clean GaAs(110) surface, recoil ejection of As from the surface, As recoil of 10.06 eV, one trajectory, polar 50° from the outward normal, azimuth random among open directions, As outermost with 3 bonds to surface Ga atoms, 1.35 nm² cell, 0 K by r²SCAN molecular dynamics → maximum restoring force on the As atom 2.16 eV/Å, outward z-displacement of As at max. force 1.32 Å, exit angle relative to the surface normal as the arsenic breaks free 60 deg, kinetic energy of As parallel to the surface at the moment of escape 1.97 eV, kinetic energy in the slab upon escape of the arsenic atom 1.24 eV, greatest atomic displacement in the substrate at the instant the recoiling As escapes 1.78 Å